{"formula": "VB2O4", "sg": "C2/c", "xc": "r²SCAN+U", "maximum atomic magnetic moment μ_max [μB]": 2.18, "saturation magnetisation μ_0M_s [T]": 0.00, "lowest energy among non-FM spin configurations, referenced to FM [meV per magnetic atom]": -231}
{"formula": "PrEr3S6", "sg": "P21/m", "xc": "HSE06", "remark": "4f levels left out", "calculated band gap [eV]": 1.78}